Within DFT (r2SCAN), a Ti atom (bonded to 1 O at 2.07 Å and 5 N at 2.08 to 2.14 Å; bonded to the added O; in the electrode's outer plane) at interstitial O (2.1 Å into the monoclinic HfO2(010) from the electrode's outer plane) in a stack of monoclinic HfO2(010) sandwiched between TiN(001) electrodes (remark: one small model of the interface; the stack has a lower, rebuilt form; includes a wider rearrangement of the stack; atoms move off their sites) is found to have a Bader charge on Ti in the ground state of 1.94 e. Within r²SCAN on r²SCAN+rVV10 geometries, a surface Ti atom (bonded to 5 N, and to O of the adsorbate; level with the adsorbate-free surface's top heavy atom; one of 2 alike) beside reacted tBuCOOH (split into C5H9O2 (on Ti) and H (on Ti)) on bare TiN(100) surface (surface concentration Γ = 0.86 nm⁻²) (remark: other products may be lower) is found to have a Bader charge on Ti in the ground state of 1.95 e and a Bader charge of Ti with the core hole (hole charge included) of 1.57 e. Within r²SCAN on r²SCAN+rVV10 geometries, a surface Ti atom (bonded to H and 8 Si, and to C and Pt of the adsorbate; level with the adsorbate-free surface's top heavy atom) beside reacted Pt(MeCp)Me3 (split into C3H9Pt (on Si and Ti) and C6H7 (on Ti)) on bare C54-phase TiSi2(001) (surface concentration Γ = 0.64 nm⁻²) (remark: the thin slab distorts; the surface is metastable, as it has a lower form; other products may be lower) is found to have a Bader charge on Ti in the ground state of 1.32 e and a Bader charge of Ti with the core hole (hole charge included) of 0.91 e. Within r²SCAN on r²SCAN+rVV10 geometries, a surface Ti atom (bonded to 5 O, and to O of the adsorbate; 1.5 Å below the adsorbate-free surface's top heavy atom) beside the adsorbed product of the step O-TiCl3* + H2O → O-TiCl2(OH)* + HCl (earlier: TiCl4 binds at O-H and loses Cl as HCl) on hydroxylated anatase TiO2(001) slab with 4.7 terminally bound OH per nm² of surface (surface concentration Γ = 0.78 nm⁻²) (remark: the real surface's full reconstruction is left out; the product may have lower forms) is found to have a Bader charge on Ti in the ground state of 2.34 e and a Bader charge of Ti with the core hole (hole charge included) of 2.12 e. A Ti atom (in C4H14N3Ti; bonded to 3 N, and to N of the surface) of the adsorbed product of the step N-Ti(NMe2)3* + NH3 → N-Ti(NH2)(NMe2)2* + HNMe2 (earlier: Ti(NMe2)4 binds at N-H and loses NMe2 as HNMe2) on (0001) face of beta-Si3N4 bearing 6.0 NH2 and 6.0 NH species per square nanometre (surface concentration Γ = 0.67 nm⁻²) was studied in r²SCAN on r²SCAN+rVV10 geometries (remark: the product may have lower forms; less sure, as electrons probably drifted into a level that the hole pulls down), where its Bader charge of Ti with the core hole (hole charge included) equals 1.80 e and its Bader electron gain ΔN of the adsorbate in response to core ionization (overestimates the transferred charge) equals 0.39.